DFT results

formula & system & functional & remark & result \\
\hline
TiNI adsorbed on N/Ti-terminated TiN(100) & - & rev-vdW-DF2 & - & shortest bond from adsorbate Ti to surface N 1.94 Å; shortest bond from adsorbate Ti to surface Ti 2.74 Å; shortest bond from adsorbate I to surface Ti 3.10 Å; shortest bond from adsorbate N to surface Ti 1.85 Å; Ti-I bond length within the adsorbate 2.74 Å; Ti-N bond length within the adsorbate 1.77 Å \\
Ti(OiPr)4 adsorbed on amorphous Si3N4 with 4.3 NH2 and 4.3 NH per nm² & coverage 0.43 per nm², intact & r2SCAN+rVV10 & partly dissociated, with a bond stretched by over 18%; one small patch, and a learned potential made the glass; the surface is metastable, as it has a lower form; a bond of the surface opens & shortest bond from adsorbate Ti to surface N 2.17 Å; shortest bond from adsorbate O to surface Si 1.69 Å; largest change in Ti-O bond length on adsorption 0.368 Å; largest change in C-O bond length on adsorption 0.066 Å; largest change in C-C bond length on adsorption -0.010 Å \\
Ti(OiPr)4 adsorbed on bare cubic TaN(100), distorted & coverage 0.65 per nm², intact & vdW-DF2 & the thin slab distorts; the surface is metastable, as it has a lower form & shortest bond from adsorbate Ti to surface N 2.04 Å \\
TiCl4 adsorbed on GaN(10-10) with one NH2 on each top Ga and one H on each top N & coverage 1.01 per nm², intact & r2SCAN+rVV10 & - & shortest bond from adsorbate Ti to surface N 2.22 Å; shortest hydrogen bond (N-H···Cl, from the surface's H to the acceptor) 2.48 Å; largest change in Ti-Cl bond length on adsorption 0.171 Å \\